## rocksalt-structured Zn$_{0.67}$Mg$_{0.33}$O with substitutional Al (12.5% of cation sites) and charge-compensating cation vacancies (6.25% of cation sites), stress-free, one quasi-random Zn23Mg16Al6O48 cell
r²SCAN results
remark: not checked against measurements
lattice constant a: 4.208 Å

## layered hexagonal (held flat) AlN with Mg on 8.33% of the cation sites and Hf on 8.33% of the cation sites, clamped to the wurtzite phase's (0001) plane at +1% biaxial strain, one quasi-random Al40Mg4Hf4N48 cell
PBEsol results
remark: not checked against measurements
lattice constant a: 3.212 Å
lattice constant c: 4.414 Å

## rs-GaN with 12.5 cation% Li and 25 cation% Ti, stress-free, one quasi-random Ga30Ti12Li6N48 cell
r2SCAN+rVV10 results
remark: not checked against measurements
lattice constant a: 4.226 Å

## zinc blende AlN with Sr on 12.5% of the cation sites and Zr on 12.5% of the cation sites, stress-free, one quasi-random Al36Sr6Zr6N48 cell
LDA results
remark: not checked against measurements
lattice constant a: 4.547 Å

## cubic BeTe (F$\bar{4}$3m, No. 216)
PBEsol results
lattice constant a: 5.612 Å
experiment: a = 5.59 Å (zincblende)

## layered hexagonal (held flat) GaN with Mg on 16.7% of the cation sites and Ti on 16.7% of the cation sites, clamped to the wurtzite phase's (0001) plane at -2% biaxial strain, one quasi-random Ga32Mg8Ti8N48 cell
LDA results
remark: not checked against measurements
lattice constant a: 3.139 Å
lattice constant c: 5.002 Å

## (Ti, C)-codoped rock-salt AlN with 8.33% of the cations replaced by Ti and 8.33% of the anions by C, stress-free, one quasi-random Al44Ti4C4N44 cell
PBEsol results
remark: not checked against measurements
lattice constant a: 4.080 Å

## GaN, layered hexagonal, buckling suppressed by constraint, cation-site dopants Sr (4.17%) and Ti (4.17%), stress-free, one quasi-random Ga44Sr2Ti2N48 cell
r2SCAN+rVV10 results
remark: not checked against measurements
lattice constant a: 3.348 Å
lattice constant c: 4.698 Å

## wurtzite ZnS with Ca on 33.3% of the cation sites, stress-free, one quasi-random Zn32Ca16S48 cell
r²SCAN results
remark: not checked against measurements
lattice constant a: 4.064 Å
lattice constant c: 6.305 Å

## Ruddlesden-Popper phase Sr$_{4}$Ti$_{3}$O$_{10}$ with 1 La-for-Sr and 1 Sc-for-Ti substitutions per 2 formula units, lowest arrangement found, stress-free, space group P1, the ideal Ruddlesden-Popper cell's axes a ≤ b
PBEsol results
remark: not checked against measurements; the Ruddlesden-Popper cell can't hold tilts that may lower it
lattice constant a: 3.905 Å
lattice constant b: 3.913 Å
lattice constant c: 28.180 Å
volume per formula unit: 215.28 Å³
mean bond angle at the anions that join octahedra: 168.0 degrees
largest deviation of a cell angle from 90°: 0.3 degrees

## Ruddlesden-Popper phase Sr$_{5}$Ti$_{4}$O$_{13}$ with 2 La-for-Sr and 2 Al-for-Ti substitutions per 2 formula units, lowest arrangement found, stress-free, space group P-1, the ideal Ruddlesden-Popper cell's axes a ≤ b
LDA results
remark: not checked against measurements
lattice constant a: 3.825 Å
lattice constant b: 3.825 Å
lattice constant c: 35.282 Å
volume per formula unit: 258.12 Å³
mean bond angle at the anions that join octahedra: 172.8 degrees
largest deviation of a cell angle from 90°: 0.1 degrees

## hexagonal CrSi$_{2}$ (P6$_{2}$22, No. 180), C40 structure
PBEsol results
lattice constant a: 4.369 Å
lattice constant c: 6.318 Å
experiment: a = 4.422 Å

## rock salt ZnO with Ge on 4.17% of the cation sites and compensating vacancies on 4.17% of the cation sites, stress-free, one quasi-random Zn44Ge2O48 cell
r2SCAN+rVV10 results
remark: not checked against measurements
lattice constant a: 4.248 Å

## AlN, layered hexagonal, buckling suppressed by constraint, cation-site dopants Ca (8.33%) and Hf (8.33%), clamped to the wurtzite phase's (0001) plane at -1% biaxial strain, one quasi-random Al40Ca4Hf4N48 cell
LDA results
remark: not checked against measurements
lattice constant a: 3.153 Å
lattice constant c: 4.528 Å

## rock salt Al0.67Sc0.33N with Zn on 4.17% of the cation sites and O on 4.17% of the anion sites, stress-free, one quasi-random Al30Sc16Zn2N46O2 cell
LDA results
remark: not checked against measurements
lattice constant a: 4.186 Å

## wurtzite ZnS with Cd on 4.17% of the cation sites, stress-free, one quasi-random Zn46Cd2S48 cell
PBEsol results
remark: not checked against measurements
lattice constant a: 3.796 Å
lattice constant c: 6.230 Å

## a (001) superlattice of rock-salt MgO and ZnO, 2 and 2 cation planes in turn, stress-free, space group P4/nmm, pseudocubic axes a ≤ b
r2SCAN+rVV10 results
remark: not checked against measurements
lattice constant a: 4.226 Å
lattice constant b: 4.226 Å
lattice constant c: 4.224 Å
volume per formula unit: 18.86 Å³

## perovskite-phase SrZrO$_{3}$ with Zn occupying 1 of the Sr sites in 8 formula units, stress-free, space group Pm, pseudocubic axes a ≤ b ≤ c
r2SCAN+rVV10 results
remark: not checked against measurements
lattice constant a: 4.076 Å
lattice constant b: 4.087 Å
lattice constant c: 4.091 Å
volume per formula unit: 68.14 Å³
mean bond angle at the anions that join octahedra: 153.0 degrees
largest deviation of a cell angle from 90°: 1.0 degrees

## zinc blende GaN with Sr on 4.17% of the cation sites and Zr on 4.17% of the cation sites, stress-free, one quasi-random Ga44Sr2Zr2N48 cell
r²SCAN results
remark: not checked against measurements
lattice constant a: 4.562 Å

## rutile cell of 16 TiO$_{2}$ formula units with substitution of 1 In for Ti and 1 F for O, lowest arrangement found, stress-free, space group Cm, the ideal rutile cell's axes a ≤ b
PBEsol results
remark: not checked against measurements
lattice constant a: 4.619 Å
lattice constant b: 4.619 Å
lattice constant c: 2.962 Å
volume per formula unit: 31.60 Å³
largest deviation of a cell angle from 90°: 0.5 degrees

## AlN, layered hexagonal, buckling suppressed by constraint, cation-site dopants Mg (16.7%) and Hf (16.7%), clamped to the wurtzite phase's (0001) plane at +3% biaxial strain, one quasi-random Al32Mg8Hf8N48 cell
PBEsol results
remark: not checked against measurements
lattice constant a: 3.341 Å
lattice constant c: 4.367 Å

## ZB GaN containing 16.7% magnesium and 16.7% tin (cation basis), stress-free, one quasi-random Ga32Mg8Sn8N48 cell
PBEsol results
remark: not checked against measurements
lattice constant a: 4.604 Å

## zinc blende ZnO doped with Al on 12.5% of cation sites, charge-compensated by cation vacancies on 6.25% of cation sites, stress-free, one quasi-random Zn39Al6O48 cell
PBEsol results
lattice constant a: 4.518 Å

## AlN with 8.33% of anion sites occupied by As, in the layered hexagonal form held flat, stress-free, Al48N44As4 cell
r2SCAN+rVV10 results
remark: not checked against measurements
lattice constant a: 3.444 Å
lattice constant c: 4.074 Å